DFT results

self-trapped holes (a peroxide at charge +2) in amorphous In-Ga-Zn oxide (In:Ga:Zn = 2:3:1), on atoms within a few Å of an O site at the top of the valence band, originally bonded to Ga at 1.89 Å, Zn at 2.12 Å, In at 2.24 Å, In at 2.33 Å, Fermi level at the conduction band minimum, against the perfect film by hybrid DFT (HSE06) (remark: a learned potential made the glass; not checked against measurements, and a related check on crystals missed; one site in one model) => E_form, charge state +2 4.08 eV
SiC adsorbed on Si-terminated NbSi2(10-12) by optB88-vdW//rev-vdW-DF2 (remark: the same calculation in rev-vdW-DF2 missed its lab check) => E_form (ref. CH4(g), SiH4(g), H2(g)) 0.65 eV
SiC adsorbed on Al/Rh-terminated RhAl(110) by RPBE//rev-vdW-DF2 (remark: the same calculation in rev-vdW-DF2 missed its lab check) => E_form (ref. CH4(g), SiH4(g), H2(g)) 2.64 eV
NH2* on Si-terminated CoSi2(111) by RPBE//rev-vdW-DF2 (remark: the same calculation in rev-vdW-DF2 missed its lab check) => energy of formation from NH3(g) and H2(g) -0.41 eV